First-principles data

We ran RPBE//rev-vdW-DF2 on an adlayer of atomic Zn on Cu(111) (0.9 nm² cell) (remark: not checked against measurements) and found that its integral adsorption energy per adsorbate at 1.1 nm⁻² (negative if bound) is -0.69 eV and its integral adsorption energy per adsorbate at 17.7 nm⁻² (negative if bound) is -0.99 eV.

We ran optB88-vdW//rev-vdW-DF2 on the reaction MoO2I2(g) + 2 NH3(g) → Mo(s) + N2(g) + 2 H2O(g) + 2 HI(g) (remark: this method missed its lab check, putting depositions too far uphill) and found that its electronic contribution to the reaction energy is 2.46 eV, its ΔG at 200 °C with each gas at 1 bar is 0.92 eV, its ΔG at 300 °C with each gas at 1 bar is 0.66 eV and its ΔG at 400 °C with each gas at 1 bar is 0.40 eV.